Computed values

| formula | symmetry | system | method | remark | result |
|---|---|---|---|---|---|
| hafnium orthosilicate | I4$_1$/amd, #141 | Bi-for-Hf substitution, charge 0, spin 1/2, about D2d symmetry, nucleus: Bi with 8 O at 2.21 to 2.35 Å, part of the defect and with the most spin | DD-PBE0 on HSE06 geometries | - | Voronoi spin population of the atom 0.271 electrons |
| zinc-blende GaP | F-43m | Os on Ga's site, charge 0, spin 1/2, about C3v symmetry, nucleus: P with 4 Ga at 2.36 Å, 6.0 Å from the atom with the most spin, mean of 3 alike | HSE06 hybrid DFT | - | Voronoi spin population of the atom 0.019 electrons; PAW-sphere s spin population of the atom 0.003 electrons; l = 1 component of the spin population in the atom's PAW sphere 0.009 electrons |
| monoclinic hafnium dioxide | - | Cu interstitial neighboring a Si-for-Hf substitution, charge 0, spin 1/2, about C1 symmetry, nucleus: Si with 3 O at 1.64 to 1.67 Å, 1 Cu at 2.16 Å and 1 Hf at 2.85 Å, part of the defect, 2.16 Å from the atom with the most spin | PBEsol on HSE06 geometries | - | Voronoi spin population of the atom 0.270 electrons |
| diamond cubic elemental silicon | - | vanadium interstitial neighboring a substitutional Au impurity, charge -1, spin 3/2, about C3v symmetry, nucleus: Si with 3 Si at 2.34 to 2.35 Å, 1 Au at 2.46 Å and 1 V at 2.72 Å, 2.72 Å from the atom with the most spin, mean of 3 alike | r²SCAN on HSE06 geometries | sensitive to the k-mesh | Voronoi spin population of the atom -0.003 electrons |
| monoclinic zirconium oxide | P2$_1$/c, #14 | Y-for-Zr substitution neighboring a Nb-for-Zr substitution, charge +1, spin 1/2, about C1 symmetry, nucleus: Y with 7 O at 2.18 to 2.36 Å, part of the defect, 2.36 Å from the atom with the most spin | r²SCAN on HSE06 geometries | - | Voronoi spin population of the atom -0.005 electrons |
| zinc blende gallium(III) arsenide | - | Ga-site vacancy neighboring a Si-for-Ga substitution, charge -1, spin 1/2, about C1 symmetry, nucleus: As with 3 Ga at 2.45 Å, with the most spin | r²SCAN on HSE06 geometries | - | Voronoi spin population of the atom 0.386 electrons |
| anatase titania | I4$_1$/amd, #141 | Cr-for-Ti substitution, charge 0, spin 1, about C2v symmetry, nucleus: Ti with 6 O at 1.86 to 2.04 Å, 3.02 Å from the atom with the most spin, mean of 2 alike | PBEsol on HSE06 geometries | - | Voronoi spin population of the atom 0.016 electrons |
| indium gallium zinc oxide | P2/m, #10 | W-for-In substitution, Ga and Zn ordered in rows, charge +2, spin 1/2, on the In site with 6 O at a mean 2.19 Å, about Ci symmetry, nucleus: W with 6 O at 1.92 to 2.04 Å, part of the defect and with the most spin | HSE06 hybrid DFT | sensitive to the k-mesh | Voronoi spin population of the atom 0.763 electrons; PAW-sphere s spin population of the atom 0.065 electrons; l = 1 component of the spin population in the atom's PAW sphere 0.002 electrons; d-orbital spin population in the atom's PAW sphere 0.735 electrons; f component of the site's PAW-sphere spin magnetisation 0.001 electrons |
| 4H-carborundum | - | P-for-C substitution neighboring a Be-for-Si substitution, 4H polytype, charge 0, spin 1/2, on the hexagonal site of Si and the quasi-cubic site of C, about C1 symmetry, nucleus: C with 1 Be at 1.81 Å and 3 Si at 1.85 to 1.86 Å, 2.95 Å from the atom with the most spin | r²SCAN on HSE06 geometries | - | Voronoi spin population of the atom 0.070 electrons |
| ordered Hf$_{0.5}$Zr$_{0.5}$O$_2$ | Pc, #7 | W-for-Hf substitution, polar orthorhombic phase, Hf and Zr in alternate (001) planes, charge 0, spin 1, about C1 symmetry, nucleus: W with 7 O at 2.03 to 2.26 Å, part of the defect and with the most spin | HSE06 hybrid DFT | - | Voronoi spin population of the atom 1.521 electrons; PAW-sphere s spin population of the atom 0.070 electrons; l = 1 component of the spin population in the atom's PAW sphere 0.005 electrons; d-orbital spin population in the atom's PAW sphere 1.450 electrons; f component of the site's PAW-sphere spin magnetisation 0.001 electrons |
| beta-Si3N4 | P63/m | Tc on Si's site, charge -2, spin 1/2, about C1 symmetry, nucleus: Si with 4 N at 1.64 to 1.77 Å, 2.94 Å from the atom with the most spin | PBEsol on HSE06 geometries | - | Voronoi spin population of the atom 0.005 electrons |
| beta-gallia | C2/m, #12 | Li interstitial neighboring a Fe-for-Ga substitution, charge +1, spin 5/2, on the Ga site with 6 O at a mean 2.00 Å, about C1 symmetry, nucleus: Fe with 6 O at 1.94 to 2.15 Å, part of the defect and with the most spin | r²SCAN on HSE06 geometries | - | Voronoi spin population of the atom 4.206 electrons |
| quartz (silicon dioxide) | P3$_2$21, #154 | Li interstitial neighboring a Mg-for-Si substitution, charge 0, spin 1/2, about C1 symmetry, nucleus: Si with 4 O at 1.59 to 1.67 Å, 1.67 Å from the atom with the most spin | DD-PBE0 on HSE06 geometries | - | Voronoi spin population of the atom -0.008 electrons |
| hexagonal gallium(III) nitride | - | Sn-for-Ga substitution neighboring a Cd-for-Ga substitution, charge +1, spin 1/2, about Cs symmetry, nucleus: Sn with 4 N at 2.02 to 2.05 Å, part of the defect, 5.2 Å from the atom with the most spin | PBEsol on HSE06 geometries | - | Voronoi spin population of the atom 0.001 electrons |
| cubic diamond (carbon) | - | monovacancy neighboring a substitutional Sn impurity, charge -1, spin 1/2, about C2h symmetry, nucleus: Sn with 6 C at 2.08 to 2.09 Å, part of the defect, 2.09 Å from the atom with the most spin | PBEsol on HSE06 geometries | not a gapped ground state in this method | Voronoi spin population of the atom 0.023 electrons |
| diamond-cubic Ge | Fd-3m | interstitial vanadium (V, which isn't a vacancy), at the measured lattice, charge +2, spin 3/2, about Td symmetry, nucleus: Ge with 4 Ge at 2.45 to 2.52 Å and 1 V at 2.86 Å, 2.86 Å from the atom with the most spin, mean of 6 alike | PBEsol on HSE06 geometries | - | Voronoi spin population of the atom 0.060 electrons |